Q: What does PBEsol give for rhodium aluminide (Pm$\bar{3}$m, no. 221) ([111] tensile deformation with full transverse and shear relaxation) (remark: the same calculation in r2SCAN missed its lab check; in r2SCAN an instability sets in before the peak)?
A: The ideal tensile strength (first maximum of the true stress) is 22.4 GPa.

Task: estimate the PBEsol result for boron arsenide (F$\bar{4}$3m, no. 216) (constant hydrostatic P = 8 GPa, tension ∥ [111], other σ$_{ij}$ relaxed, σ and ε referenced to the state under P alone) (remark: not checked against measurements).
Answer: ideal tensile strength (first maximum of the true stress) 38.5 GPa and engineering strain at the peak of the tensile stress–strain curve 17.5 %